Simulation summary

Q: What does r²SCAN shifted to the HSE06 gap give for GaBeAcO4 in I-4, no. 82?
A: The refractive index n (λ → ∞) is 1.80, the electronic contribution to the dielectric constant is 3.23, the n at 589 nm is 1.82, the Δn(λ → ∞) is 0.012, the birefringence (λ = 589 nm) is 0.012 and the V-number is 52.

Q: What does r²SCAN+U give for Na4TlCu3F12 in Im-3?
A: The electric field gradient asymmetry η at the copper nucleus is 0.05, the Cu quadrupolar coupling constant CQ (absolute value) is 86.9 MHz, the position of the highest-frequency peak in the copper NQR spectrum is 43.5 MHz, the F-site Vzz is 12.4 ×10²¹ V/m² and the electric field gradient asymmetry η at the fluorine nucleus is 0.13.

Task: estimate the r2SCAN result for AgPtSr2 in P2_1/m, no. 11.
Answer: shear modulus 21.0 GPa, E-modulus 54.2 GPa, Poisson's ratio (μ) 0.29, crystallographic density Dx 6.96 g/cm^3, bulk modulus under hydrostatic loading 42.6 GPa and universal anisotropic index 0.34

Q: What does r²SCAN+rVV10 shifted to the HSE06 gap give for GaC5NH5I3 in P-1?
A: The direct absorption edge (α = 1 μm⁻¹) is 3.93 eV, the calculated absorption onset relative to the band gap is 0.06 eV, the direct absorption edge (α = 10 μm⁻¹) is 4.44 eV, the coefficient of direct absorption for 589 nm light is 0.00 per μm and the ideal solar cell efficiency for a 0.5 μm thick absorber with direct absorption only is 0.1 %.